Calculations on BaGe3Si (space group I4mm) with PET-MAD-S 1.6 (machine-learned potential) (remark: doubtful: it relaxed to a cell whose proportions differ from the given one's by over 8%) yield a shear modulus (Hill average) of 9.60 GPa, a Young's modulus (Hill average) of 26.97 GPa, an elastic constant C11 of 78.39 GPa, an elastic constant C12 of 47.10 GPa, an elastic constant C13 of 37.06 GPa and an elastic constant C33 of 48.60 GPa. With SevenNet-l3i5 (machine-learned potential), we obtain for V2AgPd5 (space group I4/mmm) (remark: not the ground state) a shear modulus (Hill average) of 56.08 GPa, a Young's modulus (Hill average) of 150.8 GPa, an elastic constant C11 of 247.8 GPa, an elastic constant C12 of 89.96 GPa, an elastic constant C13 of 141.9 GPa and an elastic constant C33 of 213.7 GPa. Calculations on La2GaSi (space group Pmc21) with MACE-MPA-0 (machine-learned potential) yield a shear modulus (Hill average) of 32.93 GPa, a Young's modulus (Hill average) of 81.29 GPa, a Poisson's ratio (Hill average) of 0.234, a longitudinal speed of sound in a polycrystal of 4.006 km/s, a transverse speed of sound in a polycrystal of 2.360 km/s and an elastic Debye temperature of 261.6 K. Calculations on Ba2GeO4 (space group Ama2) with PBEsol yield a shear modulus (Hill average) of 28.41 GPa, a Young's modulus (Hill average) of 75.05 GPa, a Poisson's ratio (Hill average) of 0.321, a longitudinal speed of sound in a polycrystal of 4.404 km/s and a transverse speed of sound in a polycrystal of 2.262 km/s.